Computed values

Ti4FeAl2O in P-3m1
functional: DFT-HSE06
remark: doubtful: a missing or small moment may come from starting with too little spin, or none
max. atomic spin moment m_s: 0.009 μB